Relaxed structures from a DFT study of V on Si's site at the Si core of the Frank partial of vacancy type in SiC (P63mc)

They can include metastable forms and reference structures, such as a clean host or a free molecule. Learned potentials proposed many of the starting structures, and made any amorphous part.

The defect in the dipole's cell (C360Si359V, net moment 1 μB), relaxed in r2SCAN:
720
Lattice="15.9459 -19.0004 0.0069 16.0182 19.0004 0.1043 0 0 12.3107" pbc="T T T"
C 15.935 -9.074 0.032
Si 19.473 -8.435 0.048
C 14.196 -6.489 0.05
C 21.252 -8.996 0.052
Si 24.798 -8.041 0.065
C 19.481 -6.547 0.069
Si 15.982 -5.93 0.066
Si 21.234 -5.866 0.071
C 16.032 -4.059 0.101
C 21.25 -4 0.088
C 10.711 -3.708 0.066
Si 17.795 -3.437 0.104
Si 12.55 -3.336 0.101
C 17.875 -1.563 0.141
Si 21.339 -0.911 0.125
C 8.989 2.863 0.119
C 19.48 3.427 0.139
Si 21.235 4.002 0.127
Si 16.03 4.058 0.146
C 10.689 5.604 0.115
Si 7.117 5.745 0.066
C 16.009 5.931 0.119
C 21.271 5.859 0.099
Si 12.457 6.374 0.117
Si 17.77 6.573 0.111
C 7.127 7.654 0.065
C 12.468 8.253 0.096
C 17.768 8.466 0.09
Si 10.659 8.681 0.087
Si 15.991 9.079 0.09
C 10.663 10.563 0.067
C 12.694 -1.511 0.182
Si 10.983 -0.87 0.233
Si 16.134 -0.934 0.153
C 16.125 0.931 0.183
C 21.22 0.914 0.232
Si 14.389 1.551 0.202
Si 19.509 1.556 0.186
C 14.292 3.41 0.158
Si 10.734 3.745 0.152
C 11.045 0.918 0.291
Si 9.224 1.023 0.397
Si 6.355 0.231 1.224
C 4.493 -0.357 1.348
C 25.265 0.439 1.334
C 7.999 -3.317 1.407
C 2.628 -2.901 1.449
Si 4.458 -2.305 1.421
Si 0.79 0.324 1.432
C 16.782 -16.753 1.475
C 18.617 -14.2 1.522
C 13.23 -14.04 1.506
Si 15.029 -13.489 1.517
Si 20.406 -13.518 1.549
C 15.04 -11.571 1.545
C 9.728 -11.107 1.522
Si 13.283 -10.826 1.539
C 7.945 -8.388 1.504
Si 11.513 -8.149 1.541
C 6.165 -5.674 1.478
Si 7.971 -5.224 1.464
Si 24.206 -1.113 1.511
C 30.894 -0.306 1.55
Si 27.195 0.545 1.521
C 6.349 2.285 1.48
Si 2.664 2.878 1.472
C 20.401 -11.588 1.575
Si 18.607 -10.996 1.563
C 18.598 -9.096 1.581
C 13.265 -8.932 1.556
C 23.924 -8.747 1.602
Si 16.83 -8.457 1.577
Si 22.118 -8.305 1.595
C 16.845 -6.567 1.602
C 22.118 -6.435 1.608
C 11.52 -6.266 1.557
Si 18.611 -5.936 1.611
Si 13.34 -5.833 1.591
Si 23.865 -5.707 1.601
C 18.65 -4.062 1.638
C 13.399 -3.983 1.635
C 23.844 -3.882 1.598
Si 15.184 -3.418 1.645
Si 20.399 -3.401 1.636
Si 9.818 -3.011 1.609
Si 25.501 -2.973 1.589
C 29.11 -2.933 1.576
C 27.362 2.516 1.575
Si 29.184 3.026 1.585
Si 8.038 3.306 1.632
Si 23.867 3.754 1.6
C 8.029 5.217 1.618
C 23.93 5.623 1.601
Si 25.747 5.989 1.611
Si 9.777 6.096 1.645
Si 20.415 6.51 1.64
C 9.797 7.981 1.628
Si 7.982 8.374 1.606
C 15.123 8.423 1.633
C 20.417 8.392 1.622
Si 23.994 8.72 1.613
Si 13.329 8.941 1.631
Si 18.655 9.078 1.625
C 13.319 10.842 1.61
C 18.642 10.977 1.607
Si 11.511 11.299 1.604
Si 22.203 11.415 1.604
Si 16.859 11.634 1.606
C 11.496 13.216 1.592
C 16.842 13.556 1.587
Si 13.218 14.089 1.586
Si 18.64 14.174 1.579
Si 14.973 16.755 1.563
C 15.28 -1.553 1.691
C 20.498 -1.54 1.673
Si 13.552 -0.915 1.719
Si 18.734 -0.934 1.683
C 18.697 0.931 1.733
Si 22.144 1.516 1.742
Si 16.958 1.563 1.722
C 11.68 3.321 1.703
C 16.894 3.44 1.688
C 22.07 3.369 1.657
Si 13.41 3.99 1.693
Si 18.639 4.059 1.679
C 13.371 5.841 1.66
C 18.64 5.934 1.653
Si 15.125 6.537 1.655
C 9.952 -1.18 1.801
C 13.57 0.926 1.751
Si 11.83 1.506 1.804
C 8.766 -0.069 2.045
C 7.283 -0.559 2.61
Si 7.181 -2.51 2.901
Si 3.566 0.306 2.921
V 24.434 1.048 2.945
C 14.042 -16.692 3.014
Si 15.874 -16.097 3.02
Si 12.374 -13.307 3.05
Si 8.847 -7.851 3.042
C 8.833 -5.95 3.02
Si 5.314 -4.947 3.01
C 5.346 -3.003 2.97
C 1.719 -0.324 2.96
C 3.586 2.238 3.002
Si 5.404 2.908 3.028
C 15.913 -14.173 3.051
Si 17.712 -13.556 3.065
C 17.717 -11.637 3.094
C 12.38 -11.39 3.073
Si 15.941 -10.97 3.088
Si 21.264 -10.885 3.122
Si 10.634 -10.574 3.063
C 15.936 -9.074 3.109
C 21.253 -8.995 3.129
C 10.599 -8.681 3.072
Si 14.178 -8.367 3.102
Si 19.474 -8.433 3.126
Si 24.798 -8.04 3.141
C 14.197 -6.489 3.127
C 19.484 -6.543 3.147
C 24.799 -6.166 3.139
Si 15.983 -5.93 3.144
Si 21.239 -5.862 3.15
Si 10.661 -5.572 3.095
Si 26.521 -5.267 3.136
C 10.71 -3.708 3.144
Si 23.004 -3.31 3.141
C 26.492 -3.329 3.13
Si 28.165 -2.329 3.112
C 23.191 -1.387 3.127
C 28.069 -0.269 3.07
Si 29.968 0.357 3.089
C 24.679 3.043 3.122
Si 26.516 3.289 3.128
C 5.383 4.871 3.08
C 26.595 5.228 3.145
Si 7.117 5.746 3.144
Si 23.078 6.32 3.144
C 7.127 7.654 3.142
C 23.077 8.199 3.149
C 10.662 10.564 3.144
C 21.305 10.847 3.145
C 15.974 10.982 3.148
Si 14.175 11.553 3.145
Si 19.539 11.587 3.143
C 14.148 13.495 3.128
C 19.529 13.507 3.122
Si 15.93 14.188 3.123
C 15.904 16.118 3.103
Si 17.729 16.751 3.09
C 16.033 -4.059 3.178
C 21.262 -3.99 3.168
Si 17.797 -3.436 3.182
Si 12.55 -3.337 3.178
C 17.877 -1.563 3.218
Si 16.135 -0.935 3.231
Si 21.373 -0.903 3.21
C 8.989 2.863 3.197
C 14.294 3.41 3.236
C 19.492 3.426 3.221
Si 10.734 3.745 3.23
Si 21.249 3.988 3.207
Si 16.032 4.058 3.224
C 10.688 5.604 3.192
C 21.276 5.85 3.18
C 16.01 5.931 3.197
Si 12.457 6.375 3.195
Si 17.77 6.573 3.189
C 12.467 8.254 3.174
C 17.768 8.465 3.167
Si 10.659 8.681 3.164
Si 21.323 8.955 3.157
Si 15.991 9.079 3.168
C 12.693 -1.511 3.259
Si 10.982 -0.871 3.31
C 16.128 0.93 3.261
C 21.319 0.93 3.32
Si 14.391 1.55 3.28
Si 19.558 1.561 3.27
C 11.044 0.918 3.369
Si 9.224 1.023 3.474
Si 6.355 0.231 4.302
C 4.493 -0.357 4.426
Si 7.971 -5.224 4.541
C 7.999 -3.317 4.485
C 2.628 -2.901 4.526
Si 4.457 -2.305 4.498
Si 0.792 0.325 4.511
C 16.784 -16.752 4.553
C 18.618 -14.2 4.6
C 13.233 -14.039 4.584
Si 15.03 -13.488 4.594
Si 20.406 -13.518 4.626
C 15.041 -11.57 4.622
C 9.73 -11.104 4.599
Si 18.607 -10.996 4.64
Si 13.283 -10.825 4.615
C 13.265 -8.932 4.633
C 7.945 -8.388 4.581
Si 11.513 -8.149 4.617
C 11.52 -6.266 4.634
C 6.165 -5.674 4.556
C 30.898 -0.305 4.629
C 25.352 0.392 4.599
Si 27.231 0.524 4.613
C 6.349 2.285 4.558
Si 2.664 2.878 4.55
Si 14.975 16.756 4.641
C 20.401 -11.588 4.652
C 18.599 -9.095 4.658
C 23.925 -8.746 4.679
Si 16.83 -8.457 4.654
Si 22.118 -8.305 4.673
C 16.846 -6.567 4.679
C 22.119 -6.435 4.686
Si 18.612 -5.935 4.689
Si 13.34 -5.833 4.668
Si 23.866 -5.71 4.679
C 18.651 -4.061 4.714
C 13.399 -3.983 4.713
C 23.848 -3.886 4.68
Si 15.184 -3.418 4.722
Si 20.402 -3.399 4.713
Si 9.818 -3.011 4.686
Si 25.507 -2.986 4.678
C 29.113 -2.933 4.654
C 20.504 -1.536 4.744
Si 24.248 -1.11 4.681
C 27.372 2.513 4.659
Si 29.189 3.026 4.664
Si 8.038 3.307 4.709
Si 23.877 3.784 4.657
C 8.029 5.218 4.696
C 23.931 5.639 4.677
C 13.371 5.841 4.738
C 18.641 5.933 4.73
Si 25.751 5.995 4.683
Si 9.776 6.096 4.723
Si 15.125 6.537 4.732
Si 20.416 6.508 4.717
C 9.797 7.981 4.706
Si 7.982 8.374 4.683
C 15.123 8.424 4.711
C 20.418 8.391 4.699
Si 23.994 8.721 4.689
Si 13.329 8.942 4.708
Si 18.656 9.078 4.702
C 13.319 10.842 4.687
C 18.642 10.977 4.685
Si 11.51 11.299 4.681
Si 22.203 11.416 4.681
Si 16.859 11.634 4.683
C 11.496 13.217 4.669
C 16.842 13.556 4.665
Si 13.219 14.089 4.664
Si 18.639 14.174 4.657
C 15.279 -1.554 4.767
Si 13.552 -0.916 4.795
Si 18.739 -0.934 4.757
C 13.569 0.926 4.827
C 18.715 0.93 4.803
Si 16.968 1.563 4.794
C 11.68 3.321 4.78
C 16.897 3.439 4.765
C 22.087 3.362 4.759
Si 13.41 3.99 4.77
Si 18.643 4.057 4.758
C 9.951 -1.18 4.878
Si 11.829 1.506 4.881
Si 22.186 1.522 4.915
C 8.765 -0.07 5.122
C 7.283 -0.559 5.688
C 5.346 -3.002 6.048
Si 7.181 -2.51 5.979
C 1.72 -0.324 6.039
Si 3.567 0.306 5.999
Si 24.528 1.266 5.984
C 14.045 -16.692 6.094
Si 15.875 -16.097 6.098
C 15.914 -14.172 6.129
Si 17.713 -13.556 6.142
Si 12.381 -13.299 6.127
Si 10.636 -10.571 6.14
C 10.6 -8.679 6.15
Si 8.847 -7.85 6.119
C 8.833 -5.95 6.098
Si 5.313 -4.947 6.087
C 3.587 2.238 6.08
Si 5.404 2.908 6.106
C 17.717 -11.636 6.172
C 12.383 -11.385 6.151
Si 15.942 -10.969 6.166
Si 21.264 -10.885 6.199
C 15.936 -9.074 6.186
C 21.252 -8.996 6.207
Si 14.178 -8.367 6.179
Si 19.473 -8.434 6.203
Si 24.798 -8.041 6.219
C 14.197 -6.489 6.204
C 19.482 -6.546 6.224
C 24.8 -6.168 6.217
Si 15.983 -5.93 6.221
Si 21.236 -5.865 6.228
Si 10.661 -5.572 6.173
Si 26.524 -5.268 6.217
C 21.255 -3.998 6.245
C 10.71 -3.708 6.221
Si 22.992 -3.318 6.222
C 26.499 -3.336 6.214
Si 28.169 -2.332 6.193
C 23.155 -1.423 6.209
C 28.092 -0.273 6.159
Si 29.975 0.355 6.174
C 24.696 3.089 6.192
Si 26.548 3.323 6.203
C 5.383 4.871 6.158
C 26.6 5.244 6.222
Si 7.117 5.746 6.222
Si 23.075 6.328 6.221
C 7.127 7.654 6.22
C 23.077 8.204 6.227
C 17.768 8.465 6.244
Si 10.66 8.681 6.242
Si 21.322 8.957 6.234
Si 15.991 9.079 6.245
C 10.663 10.564 6.222
C 21.304 10.848 6.222
C 15.974 10.982 6.226
Si 14.175 11.553 6.223
Si 19.539 11.588 6.22
C 14.148 13.495 6.206
C 19.529 13.508 6.2
Si 15.93 14.188 6.201
C 15.905 16.118 6.182
Si 17.729 16.751 6.168
C 16.033 -4.059 6.255
Si 17.797 -3.436 6.258
Si 12.55 -3.337 6.255
C 17.878 -1.563 6.291
C 12.693 -1.511 6.336
Si 16.136 -0.935 6.305
Si 21.363 -0.912 6.297
C 16.131 0.93 6.333
C 8.989 2.863 6.274
C 14.294 3.41 6.312
C 19.493 3.424 6.302
Si 10.733 3.745 6.307
Si 21.248 3.994 6.294
Si 16.032 4.057 6.3
C 10.688 5.604 6.27
C 16.01 5.931 6.274
C 21.275 5.853 6.259
Si 12.457 6.375 6.272
Si 17.77 6.573 6.266
C 12.468 8.254 6.251
Si 10.982 -0.871 6.387
C 11.044 0.918 6.445
C 21.297 0.919 6.423
Si 14.393 1.55 6.353
Si 19.551 1.555 6.355
Si 9.223 1.023 6.551
Si 6.355 0.231 7.38
C 4.493 -0.357 7.504
C 16.784 -16.753 7.631
C 6.165 -5.673 7.633
Si 7.971 -5.224 7.619
C 7.999 -3.317 7.562
C 2.628 -2.901 7.604
Si 4.458 -2.305 7.576
Si 0.793 0.324 7.591
C 25.268 0.461 7.578
C 6.349 2.285 7.636
Si 2.665 2.878 7.628
C 18.618 -14.2 7.677
C 13.233 -14.038 7.662
Si 15.031 -13.488 7.672
Si 20.406 -13.518 7.704
C 15.042 -11.57 7.699
C 20.401 -11.588 7.73
C 9.73 -11.099 7.677
Si 18.607 -10.996 7.718
Si 13.285 -10.823 7.694
C 18.598 -9.096 7.736
C 13.265 -8.931 7.711
Si 16.829 -8.457 7.732
C 7.945 -8.386 7.659
Si 11.513 -8.148 7.695
C 11.52 -6.266 7.712
Si 13.339 -5.833 7.746
C 29.113 -2.935 7.735
Si 24.23 -1.1 7.721
C 30.901 -0.306 7.711
Si 27.196 0.529 7.67
C 27.368 2.52 7.734
Si 29.189 3.026 7.741
Si 23.876 3.803 7.745
C 11.497 13.214 7.749
C 16.841 13.556 7.743
Si 13.219 14.088 7.743
Si 18.639 14.174 7.735
Si 14.976 16.755 7.721
C 23.925 -8.748 7.757
Si 22.118 -8.306 7.751
C 16.844 -6.568 7.757
C 22.118 -6.437 7.764
Si 18.61 -5.937 7.766
Si 23.866 -5.712 7.758
C 18.647 -4.063 7.791
C 13.399 -3.983 7.79
C 23.846 -3.892 7.758
Si 15.183 -3.418 7.799
Si 20.396 -3.404 7.791
Si 9.818 -3.011 7.764
Si 25.499 -2.976 7.754
C 15.279 -1.554 7.842
C 20.49 -1.543 7.825
Si 18.731 -0.936 7.835
Si 8.038 3.306 7.787
C 16.894 3.44 7.842
C 22.09 3.363 7.837
Si 13.409 3.99 7.846
Si 18.639 4.058 7.835
C 8.029 5.217 7.773
C 23.931 5.648 7.752
C 13.371 5.841 7.815
C 18.639 5.934 7.807
Si 25.753 6.003 7.763
Si 9.777 6.096 7.801
Si 15.125 6.537 7.809
Si 20.414 6.512 7.795
C 9.797 7.981 7.783
Si 7.982 8.373 7.761
C 15.123 8.423 7.788
C 20.417 8.394 7.776
Si 23.994 8.724 7.767
Si 13.329 8.941 7.786
Si 18.655 9.079 7.779
C 13.319 10.841 7.765
C 18.641 10.978 7.763
Si 11.511 11.298 7.76
Si 22.203 11.417 7.759
Si 16.858 11.634 7.761
Si 13.551 -0.916 7.872
C 13.569 0.926 7.902
C 18.698 0.929 7.88
Si 16.959 1.563 7.871
C 11.679 3.321 7.857
C 9.952 -1.18 7.956
Si 11.829 1.506 7.957
Si 22.168 1.519 8.016
C 8.766 -0.069 8.2
C 7.283 -0.559 8.766
Si 24.47 1.283 9.04
C 5.346 -3.002 9.126
Si 7.181 -2.51 9.056
C 1.72 -0.324 9.118
Si 3.567 0.306 9.077
C 14.041 -16.692 9.171
Si 15.873 -16.098 9.176
C 15.913 -14.173 9.207
Si 17.712 -13.556 9.22
Si 12.381 -13.298 9.205
C 17.717 -11.637 9.25
C 12.383 -11.384 9.229
Si 15.942 -10.97 9.244
Si 10.636 -10.57 9.219
C 10.6 -8.678 9.228
Si 8.847 -7.85 9.198
C 8.833 -5.949 9.176
Si 5.314 -4.947 9.165
C 28.06 -0.271 9.226
Si 29.962 0.356 9.246
C 3.587 2.238 9.158
Si 5.404 2.908 9.184
C 5.383 4.871 9.236
Si 17.729 16.751 9.246
Si 21.264 -10.886 9.277
C 15.935 -9.074 9.264
C 21.252 -8.997 9.284
Si 14.177 -8.367 9.257
Si 19.473 -8.435 9.281
Si 24.799 -8.042 9.297
C 14.196 -6.489 9.282
C 19.481 -6.547 9.302
C 24.801 -6.171 9.296
Si 15.981 -5.93 9.299
Si 21.235 -5.867 9.305
Si 10.662 -5.572 9.251
Si 26.522 -5.268 9.294
C 16.03 -4.06 9.333
C 21.252 -4 9.322
C 10.711 -3.708 9.299
Si 17.793 -3.438 9.336
Si 12.55 -3.336 9.333
Si 22.989 -3.317 9.294
C 26.494 -3.338 9.29
Si 28.16 -2.332 9.269
C 23.149 -1.421 9.274
C 24.694 3.1 9.265
Si 26.541 3.325 9.28
C 26.6 5.248 9.299
C 10.688 5.604 9.348
Si 7.117 5.745 9.299
C 21.273 5.856 9.335
Si 23.073 6.331 9.3
Si 12.458 6.374 9.35
Si 17.769 6.574 9.343
C 7.127 7.654 9.298
C 23.076 8.206 9.305
C 12.468 8.253 9.329
C 17.768 8.466 9.322
Si 10.66 8.68 9.32
Si 21.321 8.959 9.311
Si 15.991 9.079 9.323
C 10.663 10.562 9.3
C 21.304 10.849 9.3
C 15.974 10.982 9.304
Si 14.175 11.552 9.301
Si 19.539 11.588 9.298
C 14.148 13.494 9.284
C 19.529 13.508 9.278
Si 15.93 14.188 9.279
C 15.905 16.117 9.261
C 17.87 -1.565 9.368
C 12.694 -1.511 9.414
Si 16.131 -0.934 9.383
Si 21.352 -0.912 9.37
C 16.121 0.93 9.409
Si 14.387 1.551 9.43
Si 19.527 1.554 9.432
C 8.989 2.863 9.352
C 14.291 3.41 9.389
C 19.487 3.425 9.377
Si 10.734 3.745 9.385
Si 21.243 3.996 9.369
Si 16.029 4.058 9.377
C 16.009 5.931 9.351
Si 10.983 -0.87 9.465
C 11.045 0.918 9.523
C 21.258 0.916 9.5
Si 9.225 1.023 9.629
Si 6.356 0.231 10.457
C 8 -3.317 10.64
C 4.493 -0.357 10.582
C 25.239 0.468 10.624
C 16.782 -16.753 10.708
C 13.231 -14.039 10.739
Si 15.03 -13.489 10.75
C 7.945 -8.387 10.737
C 6.165 -5.673 10.711
Si 7.971 -5.224 10.697
C 2.629 -2.901 10.682
Si 4.458 -2.305 10.654
Si 0.789 0.324 10.667
Si 27.172 0.533 10.742
C 6.349 2.285 10.713
Si 2.664 2.878 10.706
C 18.617 -14.2 10.755
Si 20.406 -13.518 10.782
C 15.041 -11.57 10.777
C 20.401 -11.588 10.808
C 9.73 -11.1 10.754
Si 18.607 -10.997 10.795
Si 13.284 -10.824 10.772
C 18.598 -9.096 10.814
C 13.265 -8.931 10.789
C 23.925 -8.748 10.835
Si 16.829 -8.458 10.81
Si 22.118 -8.306 10.828
Si 11.513 -8.149 10.774
C 16.844 -6.568 10.835
C 22.117 -6.438 10.841
C 11.52 -6.266 10.79
Si 18.609 -5.938 10.844
Si 13.339 -5.833 10.824
Si 23.865 -5.712 10.834
C 23.843 -3.892 10.832
Si 9.818 -3.011 10.841
Si 25.495 -2.973 10.829
C 29.11 -2.933 10.811
Si 24.222 -1.098 10.781
C 30.892 -0.307 10.785
C 27.362 2.519 10.809
Si 29.184 3.025 10.818
Si 23.871 3.803 10.821
C 23.93 5.648 10.829
Si 25.751 6.001 10.842
Si 7.982 8.373 10.839
Si 23.993 8.721 10.846
C 13.319 10.841 10.843
C 18.641 10.978 10.84
Si 11.511 11.298 10.837
Si 22.203 11.416 10.837
Si 16.858 11.634 10.839
C 11.496 13.214 10.826
C 16.842 13.556 10.82
Si 13.218 14.088 10.82
Si 18.64 14.174 10.813
Si 14.972 16.755 10.797
C 18.644 -4.065 10.869
C 13.399 -3.983 10.868
Si 15.183 -3.418 10.878
Si 20.392 -3.406 10.866
C 15.28 -1.553 10.923
C 20.48 -1.548 10.898
Si 18.723 -0.935 10.911
Si 16.946 1.564 10.947
Si 8.038 3.306 10.865
C 11.679 3.321 10.936
C 16.889 3.441 10.918
C 22.083 3.366 10.908
Si 13.409 3.99 10.925
Si 18.633 4.06 10.91
C 8.029 5.217 10.851
C 13.371 5.841 10.893
C 18.638 5.936 10.884
Si 9.777 6.096 10.879
Si 15.125 6.537 10.887
Si 20.413 6.514 10.871
C 9.797 7.98 10.861
C 15.123 8.423 10.866
C 20.416 8.395 10.853
Si 13.329 8.941 10.864
Si 18.655 9.08 10.857
C 9.952 -1.18 11.034
Si 13.552 -0.915 10.951
C 13.57 0.927 10.982
C 18.674 0.928 10.955
Si 11.83 1.506 11.037
Si 22.142 1.518 11.069
C 8.766 -0.069 11.277
C 7.284 -0.559 11.844
Si 7.181 -2.51 12.134
Si 24.431 1.281 12.111
C 14.039 -16.692 12.248
Si 5.314 -4.947 12.243
C 5.347 -3.002 12.203
C 1.719 -0.324 12.194
Si 3.566 0.306 12.154
C 3.586 2.237 12.236
Si 15.872 -16.098 12.253
C 15.912 -14.173 12.284
Si 17.712 -13.556 12.298
Si 12.378 -13.3 12.283
C 17.716 -11.637 12.327
C 12.382 -11.386 12.306
Si 15.941 -10.97 12.322
Si 10.635 -10.573 12.298
C 10.599 -8.68 12.306
Si 14.177 -8.367 12.335
Si 8.847 -7.85 12.276
C 8.833 -5.95 12.254
Si 10.662 -5.572 12.329
Si 28.158 -2.331 12.345
C 23.134 -1.422 12.334
C 28.052 -0.27 12.302
Si 29.96 0.357 12.322
Si 5.404 2.908 12.261
C 24.692 3.093 12.336
C 5.383 4.871 12.313
C 15.904 16.117 12.337
Si 17.728 16.751 12.323
Si 21.264 -10.885 12.355
C 24.799 -6.168 12.374
Si 26.522 -5.268 12.37
Si 22.984 -3.318 12.364
C 26.494 -3.338 12.363
Si 26.534 3.32 12.355
C 26.599 5.242 12.376
Si 23.075 6.321 12.383
C 23.077 8.2 12.384
Si 21.322 8.955 12.39
C 21.304 10.847 12.378
C 15.974 10.982 12.381
Si 14.175 11.553 12.378
Si 19.539 11.587 12.376
C 14.148 13.494 12.361
C 19.529 13.507 12.355
Si 15.929 14.188 12.356
